First-principles data

Within HSE06 on r2SCAN geometries, an In atom (bonded to 5 O; 2.65 Å from the defect) at interstitial H (charge -1; as a hydroxyl; nearest metals Ga at 2.4 Å, In at 2.7 Å, Ga at 2.7 Å, In at 2.9 Å and Ga at 3.2 Å) in amorphous InGaZnO4 (cooled at 3 K/ps) (remark: such values missed their lab check, which had only other elements; a learned potential made the glass; it may ionize in a larger cell; metals trap two of the electrons, and in HSE06 such forms are almost never as stable as charge +1) is found to have a QCC C_Q for In-115 of 191 MHz.